{"compound": "Pa₃Rh₃Sb₄", "space_group": "R3m", "method": "DFT (r2SCAN)", "formation energy per atom [eV per atom]": -0.67}
{"compound": "Cs₂SrSiSe₄", "space_group": "P2₁/c", "method": "DFT (r2SCAN)", "formation energy per atom [eV per atom]": -1.48}
{"compound": "CdZn3S4", "space_group": "P-43m", "method": "DFT (r2SCAN)", "formation energy per atom [eV per atom]": -0.92}
{"compound": "BaCrP₂O₇", "space_group": "P1̄", "method": "r2SCAN+U", "formation energy per atom [eV per atom]": -2.71}
{"compound": "MAB phase Mo₂AlB₂", "method": "r2SCAN+rVV10", "formation energy per atom [eV per atom]": -0.48}
{"compound": "TlYO₃", "space_group": "P3̄c1", "method": "DFT (r2SCAN)", "formation energy per atom [eV per atom]": -2.31}
{"compound": "Na₃AgGeTe₄", "space_group": "P4̄3n", "method": "r2SCAN+rVV10", "formation energy per atom [eV per atom]": -0.55}
{"compound": "ZnAsP", "space_group": "Pna21", "method": "r2SCANh", "formation energy per atom [eV per atom]": -0.27}
{"compound": "Hf₄Ta₂C₅", "space_group": "R3̄m", "method": "r2SCAN+D4", "formation energy per atom [eV per atom]": -0.99}
{"compound": "rock-salt GeSe", "method": "DFT (r2SCAN)", "formation energy per atom [eV per atom]": -0.14, "expt.": "GeSe (Pnma): formation enthalpy = -50.3 kJ/mol (298.15 K)"}
{"compound": "Mn2GeO4", "space_group": "Fd-3m", "method": "r2SCAN+U", "formation energy per atom [eV per atom]": -2.00}
{"compound": "MnAl3Sb3Se", "space_group": "R3m", "method": "hybrid DFT (HSE06)", "formation energy per atom [eV per atom]": -0.46}
{"compound": "Fe₃Co₄Si", "space_group": "Im3̄m", "method": "DFT (r2SCAN)", "formation energy per atom [eV per atom]": -0.29}
{"compound": "Au₃Hg", "space_group": "Pmma", "method": "DFT (r2SCAN)", "formation energy per atom [eV per atom]": 0.01, "expt.": "Au3Hg (phase not stated): formation enthalpy = -0.0065 eV/atom"}
{"compound": "CaDy₃Ni₆P₆O₂", "space_group": "P4mm", "method": "DFT (r2SCAN)", "formation energy per atom [eV per atom]": -1.51}
{"compound": "DySb₃Se₆", "space_group": "P2₁/m", "method": "r2SCAN+rVV10", "formation energy per atom [eV per atom]": -0.72}